Calculated properties

MgC2 (I4/mmm), (001) surface, 14.1 Å film | SCAN (remark: doubtful: it includes the strain energy of another functional's geometry) | surface formation energy: 1.17 J/m^2
Mn$_2$SbBi (P$\bar{6}$m2), (11$\bar{2}$0) facet, 6.3 Å thick | SevenNet-0 (machine-learned potential) | surface formation energy: 0.78 J/m^2
rutile VO2 (P42/mnm), (100) surface, 11.3 Å film | GGA-PBEsol | surface formation energy: 0.71 J/m^2
α-Zr (P63/mmc), (0001) surface, 5.2 Å film | PET-MAD-S 1.6 (machine-learned potential) | surface formation energy: 1.64 J/m^2; vs observed: Zr (α (hcp), P63/mmc): mean surface energy = 1.9 J/m²
Si$_2$CGe (R3m), (11$\bar{2}$0) facet, 6.9 Å thick | WC (remark: doubtful: it includes the strain energy of another functional's geometry) | surface formation energy: 0.81 J/m^2
rock salt InN (Fm$\bar{3}$m), (001) facet, 4.7 Å thick | LDA (remark: doubtful: it includes the strain energy of another functional's geometry) | surface formation energy: 1.09 J/m^2
rutile RuO$_2$, (100) facet, 4.5 Å thick | vdW-DF-C09 | surface formation energy: 2.02 J/m^2
monoclinic In$_2$Ge$_2$O$_7$, (110) facet, 5.2 Å thick | r²SCAN | surface formation energy: 1.04 J/m^2
Zn3SSeTe (P3m1), (11-20) surface, 8.1 Å film | MACE-MPA-0 (machine-learned potential) | surface formation energy: 0.21 J/m^2
LaAlTe$_3$ (I$\bar{4}$m2), (100) facet, 6.6 Å thick | PBE+D3(BJ) (remark: doubtful: it includes the strain energy of another functional's geometry) | surface formation energy: 0.66 J/m^2
NaMo3Se3 (P63/m), (0001) surface, 11.3 Å film | vdW-DF-cx (remark: doubtful: it includes the strain energy of another functional's geometry) | surface formation energy: 1.20 J/m^2
rock-salt NbC (Fm-3m), (001) surface, 8.9 Å film | PET-MAD-S 1.6 (machine-learned potential) | surface formation energy: 1.43 J/m^2; vs observed: NbC (Fm-3m): mean surface energy = 2.35 J/m²
SnC (Fm$\bar{3}$m), (001) facet, 7.1 Å thick | GGA-PBE (remark: doubtful: it includes the strain energy of another functional's geometry) | surface formation energy: 0.57 J/m^2
alpha-LiAlO$_2$, (11$\bar{2}$0) facet, 7.0 Å thick | PET-OMat-S (machine-learned potential) | surface formation energy: 2.01 J/m^2
CdO (F-43m), (110) surface, 3.5 Å film | GGA-PBE (remark: doubtful: it includes the strain energy of another functional's geometry) | surface formation energy: 0.67 J/m^2; vs observed: CdO (Fm-3m): mean surface energy = 0.5 J/m² (rough surface enthalpy from heat of dissolution of powder, heat of solution calorimetry)
Y$_2$GaSn$_2$As (Amm2), (010) facet, 6.6 Å thick | GGA-PBEsol (remark: doubtful: it includes the strain energy of another functional's geometry) | surface formation energy: 0.96 J/m^2
low quartz (SiO$_2$), (0001) facet, 18.4 Å thick | Vashishta (force field) | surface formation energy: 0.35 J/m^2; vs observed: SiO2 (quartz, P3121): mean surface energy = 0.78 J/m² (powder)
TiNbO$_4$ (Cmmm), (100) facet, 6.7 Å thick | PET-OMat-S (machine-learned potential) | surface formation energy: 0.46 J/m^2
Cu (Fm-3m), (111) surface, 12.4 Å film | MACE-MPA-0 (machine-learned potential) | surface formation energy: 1.23 J/m^2; vs observed: Cu (Fm-3m): mean surface energy = 1.7 J/m² (approximate, solid-vapour)
Pb$_4$SnS$_2$Te$_3$ (R$\bar{3}$m), (11$\bar{2}$0) facet, 4.4 Å thick | GGA-PBEsol | surface formation energy: 0.24 J/m^2
ordered Hf$_{0.5}$Ti$_{0.5}$Ge (Amm2), (010) facet, 7.6 Å thick | GGA-PBEsol | surface formation energy: 1.80 J/m^2
CsAsF$_6$ (R$\bar{3}$), (11$\bar{2}$0) facet, 7.4 Å thick | PET-OMAD-S (machine-learned potential) | surface formation energy: 0.06 J/m^2
beta-Ge$_3$N$_4$, (0001) facet, 4.6 Å thick | GGA-PBE (remark: doubtful: it includes the strain energy of another functional's geometry) | surface formation energy: 1.96 J/m^2
ordered Zr$_{0.5}$Ti$_{0.5}$Si (Pmn2$_1$), (100) facet, 7.4 Å thick | SevenNet-l3i5 (machine-learned potential) | surface formation energy: 1.81 J/m^2